Simulation summary

formula  symmetry  case  theory  remark  result
GeHf5N8  F-43m  -  HSE06@PBE  -  calculated band gap Eg 1.9 eV
KZnN3O6  R3  -  CAM-B3LYP  -  calculated band gap Eg 7.6 eV
RaAs2O6  P-31m  -  M05  -  calculated band gap Eg 6.2 eV
AlAsSSe3  P1  +1.6% uniaxial strain along [010]  HSE  -  distance from arsenic to the furthest atom in its first coordination sphere 2.331 Å; avg. transverse strain εT -0.293 %
CaBeSbH  P3m1  -  RPA@r²SCAN  -  formation energy per atom -0.7 eV/atom
TiPtTe4  P2/m  -  r²SCAN+D3(BJ)  -  mean atomic volume 27 Å³ per atom
CaSn2Se3  P-3m1  -  rSCAN  -  E_onset (α = 10 μm⁻¹) 1.861 eV; 589 nm reflectivity 42.54 %; refractive index at 589 nm 4.583; optical extinction coefficient at a wavelength of 589 nm 0.855; refractive index at 193 nm 1.000; optical extinction coefficient at a wavelength of 193 nm 1.760
SrGeF6  R-3m  -  r²SCAN  -  formation energy per atom -3.3 eV/atom
Co4PtCu4  I4/mmm  -  MACE-MPA-0 (machine-learned potential)  without LO-TO splitting  highest optical phonon frequency at Γ 229 cm⁻¹
NbMoRuCo  F-43m  -  PET-OMat-S (machine-learned potential)  -  polycrystalline P-wave velocity 5.173 km/s; speed of sound (shear waves, polycrystal) 2.301 km/s; θD from the mean sound velocity 315.2 K
CdTlSbS  R3m  -  WC  doubtful: it includes the strain energy of another functional's geometry  formation energy per atom -0.1 eV/atom
Sc4Ti2N  I4/mmm  -  PBEsol+SOC  -  density of states within about 0.2 eV of the Fermi energy 1.520 states/eV per atom; maximum local spin moment 1.106 μB; largest absolute orbital contribution to an atom's magnetic moment 0.018 μB
VCrPt6  P4/mmm  -  GGA-PBEsol  -  mean atomic volume 14 Å³ per atom
TaTi4S7Se3  P3m1  -  vdW-DF  -  density of states within about 0.4 eV of the Fermi energy 0.363 states/eV per atom
NbMo5N3  P3m1  -  r²SCAN  -  formation energy per atom -0.4 eV/atom
GaAlPAs  Pmm2  biaxially strained by -3% in the (001) plane, cell otherwise fixed  GGA-PBEsol  without LO-TO splitting  highest optical phonon frequency at Γ 456 cm⁻¹
NbCo4Pt  F-43m  +3% biaxial strain in the (001) plane, other dimensions held  r²SCAN  -  net magnetic moment μ 1.1 μB per atom
Pb3HgZnS5  R3m  -  HSE  -  calculated band gap Eg 1.4 eV
ZrS2  P63mc  -1% biaxial strain in the (0001) plane  r²SCAN+D3(BJ)  -  hole conductivity effective mass (directional harmonic mean) 0.802 m_0; strain-induced change in total energy 2.531 meV atom⁻¹; average in-plane stress (tensile positive) -1.718 GPa
Mg2Al2O5  P63/mmc  -  SCAN  -  589 nm reflectivity 7.015 %; refractive index at 589 nm 1.720; optical extinction coefficient at a wavelength of 589 nm 0.000; refractive index at 193 nm 1.926; optical extinction coefficient at a wavelength of 193 nm 0.253
WIr2Co  Ama2  -  HSE  doubtful  mean atomic volume 14 Å³ per atom
Y2SSe2  C2/m  -  CAM-B3LYP  -  calculated band gap Eg 5.0 eV
Al6BAs7  R3m  +0.75% biaxial strain parallel to (0001)  r²SCAN  -  electron effective mass 0.11 m_0
La2Au3Al4Ge  P-4m2  -  PET-OMat-S (machine-learned potential)  -  elastic constant C11 141.8 GPa; elastic constant C12 50.36 GPa; elastic constant C13 70.40 GPa; elastic constant C33 139.0 GPa; elastic constant C44 -21.38 GPa